| Formula | System | Theory | Remark | IR intensity per cell with the field normal to the surface [km/mol] |
|---|---|---|---|---|
| α-cristobalite SiO2(101) with a single-silanol density of 4.9 nm⁻² | band of the antisymmetric deformation of CH3 bonded to Hf (2 modes per cell) at the reacting site after the step O-H* + HfCp2Me2 → O-Hf(C5H5)2Me* + CH4, A_cell = 1.6 nm² | r²SCAN+rVV10 | not checked against measurements; the product may have lower forms | 2.6 |